First-principles data

Ge4SeS3 (Cm) was studied in rev-vdW-DF2, where its mixing energy relative to GeS and GeSe in the P3m1 structure equals 3.763 meV per atom.